Computed values

Pt<sub>2</sub>Sn intermetallic (Pnma), neutral vacancy on the Sn sublattice | r2SCAN | change of the net moment by a vacancy 0.00 μB
zirconium nitride (Zr<sub>3</sub>N<sub>2</sub>) (R-3c) | r2SCAN | surface energy of the lowest termination of the easiest face 1.93 J/m²
yttrium niobium carbide (YNb<sub>15</sub>C<sub>8</sub>) (Cm), spin-restricted | r2SCAN | volume 14.4 Å³/atom
lithium manganese titanium oxide (Li<sub>4</sub>Mn<sub>3</sub>Ti<sub>5</sub>O<sub>16</sub>) (Pm), neutral vacancy on the O sublattice | r2SCAN+U | change of the net moment by a vacancy -2 μB
TlAsO3 (R-3) | r2SCAN+rVV10 | density 6.99 g/cm³ | energy above competing phases -28 meV/atom | cohesive energy 4.08 eV/atom
zirconium germanide (Zr<sub>3</sub>Ge<sub>2</sub>) (P4/mbm), (100) face | r2SCAN+rVV10 | work function 3.70 eV
Mn<sub>2</sub>Ga<sub>2</sub>Sn intermetallic (C2/m) | r2SCAN | largest atomic moment 3.37 μB | magnetisation 0.00 T | size of the spin polarisation at Fermi level 0.00 % | lead of parallel spins over the best other order -100 meV per magnetic atom
Hf<sub>6</sub>CN<sub>2</sub>(0001) surface (P-31m) | r2SCAN | surface energy 2.10 J/m2
half-Heusler BiNiSc | r2SCAN | bulk modulus 99 GPa
As<sub>4</sub>Se<sub>4</sub> (P2<sub>1</sub>/c) | HSE06 | complexity factor of the holes in HSE06 1.5 | hole mass in HSE06, in the lightest direction 1.14 mₑ | hole mass in HSE06, in the heaviest direction 1.51 mₑ | least vertical distance from the holes' band to the next, near its edge, in HSE06 0.00 eV | assured complexity factor of the holes in HSE06 1.5 | assured density-of-states mass of the holes in HSE06 1.67 mₑ
AuSeO<sub>3</sub> (P-1) | r2SCAN+D4 | volume 15.6 Å³/atom
Ca7GaIr16O48 (Cm) | HSE06 | calculated band gap 1.15 eV
betaII-MnLi<sub>2</sub>SiO<sub>4</sub> | r2SCAN+U | shear modulus 47 GPa | Young's modulus 120 GPa
Cu2Ag (I4/mmm) | r2SCAN | shear modulus 30 GPa | Young's modulus 83 GPa
α-Mg<sub>2</sub>SiO<sub>4</sub> | NEVPT2 | energy of Ni²⁺'s ³T2 band 1.103 eV | energy of Ni²⁺'s ³T1(F) band 1.87 eV | energy of Ni²⁺'s ³T1(P) band 3.44 eV
NaSc3(H2PO3)6(HPO3)2 (P-1) | G₀W₀@r2SCAN | calculated least direct gap by G0W0 with spin-orbit coupling 9.19 eV | calculated excess of the least direct gap over the band gap by G0W0 with spin-orbit coupling 0.00 eV